First-principles data

Ni2Fe3V(PO4)6 (R3) by r2SCAN+U → first-order pressure coefficient of the electronic gap 20.3 meV/GPa, calculated bandgap volume deformation potential αV -2.91 eV, calculated slope of the minimum direct gap vs. ln(V/V0) -2.84 eV, d ln M/d ln V 0.03, hydrostatic bulk modulus 143 GPa
C8H6Cl2CuN2 (C2/m) by r2SCAN+rVV10 → first-order pressure coefficient of the electronic gap -25.0 meV/GPa, calculated bandgap volume deformation potential αV 0.43 eV, calculated slope of the minimum direct gap vs. ln(V/V0) 0.26 eV, d ln M/d ln V 0.13, hydrostatic bulk modulus 17.3 GPa
Ge3SeS2 (P2_1/m) by r2SCAN+rVV10 → first-order pressure coefficient of the electronic gap -62.9 meV/GPa, calculated bandgap volume deformation potential αV 1.72 eV, calculated slope of the minimum direct gap vs. ln(V/V0) 2.84 eV, hydrostatic bulk modulus 27.3 GPa
C22H32N2NiO10 (P1) by r2SCAN+rVV10 → first-order pressure coefficient of the electronic gap 31.3 meV/GPa, calculated bandgap volume deformation potential αV -0.51 eV, calculated slope of the minimum direct gap vs. ln(V/V0) -1.15 eV, hydrostatic bulk modulus 16.2 GPa
BaYTe2F (P4/mmm) by r2SCAN+rVV10 → first-order pressure coefficient of the electronic gap -30.7 meV/GPa, calculated bandgap volume deformation potential αV 1.56 eV, calculated slope of the minimum direct gap vs. ln(V/V0) 1.56 eV, hydrostatic bulk modulus 50.8 GPa
Rb2PaF7 (C2/c) by r2SCAN meta-GGA → first-order pressure coefficient of the electronic gap 8.3 meV/GPa, calculated bandgap volume deformation potential αV -0.32 eV, calculated slope of the minimum direct gap vs. ln(V/V0) -0.38 eV, hydrostatic bulk modulus 38.4 GPa
PtCrHfO6 (P42nm) by r2SCAN meta-GGA → first-order pressure coefficient of the electronic gap 8.4 meV/GPa, calculated bandgap volume deformation potential αV -2.03 eV, calculated slope of the minimum direct gap vs. ln(V/V0) -2.03 eV, d ln M/d ln V 1.14, hydrostatic bulk modulus 241 GPa
ZrPN3 (C2/c) by r2SCAN meta-GGA → first-order pressure coefficient of the electronic gap -6.4 meV/GPa, calculated bandgap volume deformation potential αV 1.24 eV, hydrostatic bulk modulus 195 GPa